Simulation summary

With harmonic transition-state theory on rev-vdW-DF2, we obtain for dissociation of the RhO(1,3-cyclohexadiene) adsorbate into Rh(1,3-cyclohexadiene)* and O* on Rh(211) (chd: 1,3-cyclohexadiene) (remark: this method missed its lab check on barriers; an adsorbate's ring lies on the surface, and has nearly left its metal) a log10 of the forward rate constant in s⁻¹ at 200 °C of 11.4, a log10 of the forward rate constant in s⁻¹ at 300 °C of 11.6 and a log10 of the forward rate constant in s⁻¹ at 400 °C of 11.7. Calculations on the reaction CH3CH2I* → CH3CHI* + H* on Mo(110) precovered with 1.7 C6H6 per nm² (1.75 nm² cell) with harmonic transition-state theory on rev-vdW-DF2 (remark: this method missed its lab check on clean surfaces' barriers; only an estimate, as no saddle converged; may be too fast, as any rise to the separated fragments isn't counted; a reactant or product has no intact minimum; further bonds break past the saddle) yield a log10 of the forward rate constant in s⁻¹ at 200 °C of 10.1, a log10 of the forward rate constant in s⁻¹ at 300 °C of 10.3 and a log10 of the forward rate constant in s⁻¹ at 400 °C of 10.5. Calculations on the reaction Ir(acac)(CO)2* + O* → Ir(CO)2* + CH3C(O)2CHC(CH3)O* on Ir(100) (acac: acetylacetonate) with harmonic transition-state theory on rev-vdW-DF2 (remark: this method missed its lab check on barriers; only an estimate, as no saddle converged) yield a log10 of the forward reaction rate per site in s⁻¹ at unit coverages and 200 °C of 4.0, a log10 of the forward reaction rate per site in s⁻¹ at unit coverages and 300 °C of 5.8, a log10 of the forward reaction rate per site in s⁻¹ at unit coverages and 400 °C of 7.0 and a log10 of the site-normalized backward rate constant in s⁻¹ at unit coverages, 300 °C of 4.8. With harmonic transition-state theory on optB88-vdW//rev-vdW-DF2, we obtain for the reaction HCOOH* → COOH* + H* on Ru(0001) precovered with 5.9 Cl per nm² (1.02 nm² cell) (remark: the same calculation in rev-vdW-DF2 missed its lab check on clean surfaces' barriers) a log10 of the forward rate constant in s⁻¹ at 200 °C of 4.5, a log10 of the forward rate constant in s⁻¹ at 300 °C of 5.8, a log10 of the forward rate constant in s⁻¹ at 400 °C of 6.8 and a log10 of the site-normalized backward rate constant in s⁻¹ at unit coverages, 300 °C of 3.9. Calculations on the reaction SiH2Cl2* → SiH2Cl* + Cl* on Si-terminated tetragonal WSi2(112) precovered with 6.4 Br per nm² (1.24 nm² cell) with harmonic transition-state theory on rev-vdW-DF2 (remark: this method missed its lab check on clean surfaces' barriers; the surface itself rearranges; an adsorbed state may be short-lived; the layer has a lower arrangement that the search missed) yield a log10 of the forward rate constant in s⁻¹ at 200 °C of -8.3, a log10 of the forward rate constant in s⁻¹ at 300 °C of -4.9 and a log10 of the forward rate constant in s⁻¹ at 400 °C of -2.5. With harmonic transition-state theory on optB88-vdW//rev-vdW-DF2, we obtain for the reaction MoO2Cl2* + Si* → MoO2Cl* + SiCl* on Si-terminated Mo3Si(110) precovered with 11.8 O per nm² (1.35 nm² cell) (remark: the same calculation in rev-vdW-DF2 missed its lab check on clean surfaces' barriers; the surface itself rearranges; the layer rearranges into a higher form than its reference, and a lower one may exist; it may split as it lands; the layer has a lower arrangement that the search missed; the barrier may be too high, as the path starts above the reactants' lowest state) a log10 of the forward reaction rate per site in s⁻¹ at unit coverages and 200 °C of -26.0, a log10 of the forward reaction rate per site in s⁻¹ at unit coverages and 300 °C of -19.1 and a log10 of the forward reaction rate per site in s⁻¹ at unit coverages and 400 °C of -14.3. Calculations on the reaction Al(CH3)3* → Al(CH3)2* + CH3* on Al-terminated RuAl(100) precovered with 1.2 (EtCp) per nm² (1.61 nm² cell) with harmonic transition-state theory on RPBE//rev-vdW-DF2 (remark: the barrier may be too high, as the path starts above the reactants' lowest state; the saddle has no imaginary mode on a rigid slab; the layer rearranges into a higher form than its reference, and a lower one may exist; the search may have missed a lower arrangement of the layer; may be too fast, as any rise to the separated fragments isn't counted) yield a log10 of the forward rate constant in s⁻¹ at 200 °C of 5.5, a log10 of the forward rate constant in s⁻¹ at 300 °C of 6.8, a log10 of the forward rate constant in s⁻¹ at 400 °C of 7.7 and a log10 γ (reaction probability per gas-phase collision with the surface, no blocking by the layer, 300 °C) of -11.4. Calculations on the reaction Ni(tmeda)Cl2* → NiCl2* + tmeda* on Al/Ni-terminated NiAl(110) precovered with 5.5 C2H5 per nm² (1.64 nm² cell, tmeda: tetramethylethylenediamine) with harmonic transition-state theory on RPBE//rev-vdW-DF2 (remark: the layer has a lower arrangement that the search missed; the search may have missed a lower arrangement of the layer; DFT didn't follow the whole path; may be too fast, as any rise to the separated fragments isn't counted; may be bound too weakly, as this method favours another spin; the reactant is unbound in this method, so this means little) yield a log10 of the forward rate constant in s⁻¹ at 200 °C of 8.1, a log10 of the forward rate constant in s⁻¹ at 300 °C of 9.1 and a log10 of the forward rate constant in s⁻¹ at 400 °C of 9.7. With harmonic transition-state theory on optB88-vdW//rev-vdW-DF2, we obtain for the cyclo[C(CHC)CHCHCHCH](a) → cyclo[C(CHC)CCHCHCH](a) + H(a) step on a Ni$_2$Al$_3$(10-11) slab with Al termination (remark: the same calculation in rev-vdW-DF2 missed its lab check on barriers) a log10 of the forward rate constant in s⁻¹ at 200 °C of 0.3, a log10 of the forward rate constant in s⁻¹ at 300 °C of 2.6, a log10 of the forward rate constant in s⁻¹ at 400 °C of 4.3 and a log10 of the site-normalized backward rate constant in s⁻¹ at unit coverages, 300 °C of 2.9. With harmonic transition-state theory on r2SCAN+rVV10//rev-vdW-DF2, we obtain for the reaction Cu(hfac)(vtms)* → Cu(CF3C(O)CC(CF3)O)(vtms)* + H* on Al/Cu-terminated θ-CuAl2(101) (hfac: hexafluoroacetylacetonate, vtms: vinyltrimethylsilane, SiC5H12) (remark: the same calculation in rev-vdW-DF2 missed its lab check on barriers; a much lower path may exist) a log10 of the forward rate constant in s⁻¹ at 200 °C of -6.1, a log10 of the forward rate constant in s⁻¹ at 300 °C of -2.6, a log10 of the forward rate constant in s⁻¹ at 400 °C of -0.2 and a log10 of the reactive sticking probability at 300 °C of -0.2. Calculations on the reaction cyclo[CH2CH2CH2CHCHCH]* → chd* + H* on Mo/Si-terminated tetragonal MoSi2(110) (chd: 1,3-cyclohexadiene) with harmonic transition-state theory on r2SCAN+rVV10//rev-vdW-DF2 (remark: the same calculation in rev-vdW-DF2 missed its lab check on barriers) yield a log10 of the forward rate constant in s⁻¹ at 200 °C of 9.1, a log10 of the forward rate constant in s⁻¹ at 300 °C of 9.7, a log10 of the forward rate constant in s⁻¹ at 400 °C of 10.2 and a log10 of the site-normalized backward rate constant in s⁻¹ at unit coverages, 300 °C of 8.0. With harmonic transition-state theory on r2SCAN+rVV10//rev-vdW-DF2, we obtain for the elementary step Co(CO)$_3$(NO)* → Co(CO)$_3$* + NO* over the Co/Si termination of CoSi(100) after deposition of 20.5 Co atoms per nm² (1.17 nm² cell) (remark: the same calculation in rev-vdW-DF2 missed its lab check on clean surfaces' barriers; the energy of spin polarization is rev-vdW-DF2's; an adsorbed state may be short-lived; it may split as it lands; the slab's lower magnetic state isn't used; may be too fast, as any rise to the separated fragments isn't counted) a log10 of the forward rate constant in s⁻¹ at 200 °C of 11.6, a log10 of the forward rate constant in s⁻¹ at 300 °C of 12.0 and a log10 of the forward rate constant in s⁻¹ at 400 °C of 12.3. With harmonic transition-state theory on r2SCAN+rVV10//rev-vdW-DF2, we obtain for the reaction H2* → 2 H* on Al/Co-terminated CoAl(110) precovered with 14.3 Al per nm² (0.91 nm² cell) (remark: the same calculation in rev-vdW-DF2 missed its lab check on clean surfaces' barriers; an adsorbed state may be short-lived; the slab's lower magnetic state isn't used) a log10 of the forward rate constant in s⁻¹ at 200 °C of 4.2, a log10 of the forward rate constant in s⁻¹ at 300 °C of 5.1 and a log10 of the forward rate constant in s⁻¹ at 400 °C of 5.8. With harmonic transition-state theory on optB88-vdW//rev-vdW-DF2, we obtain for SiHBr$_3$(ads) → SiBr$_3$(ads) + H(ads) on C54-TiSi$_2$(131) (Si/Ti termination, a < b < c) (remark: the same calculation in rev-vdW-DF2 missed its lab check on barriers; it probably has a faster way to split) a log10 of the forward rate constant in s⁻¹ at 200 °C of 12.8, a log10 of the forward rate constant in s⁻¹ at 300 °C of 12.9, a log10 of the forward rate constant in s⁻¹ at 400 °C of 12.9, a log10 of the site-normalized backward rate constant in s⁻¹ at unit coverages, 300 °C of 0.6 and a log10 of the reactive sticking probability at 300 °C of 0.0.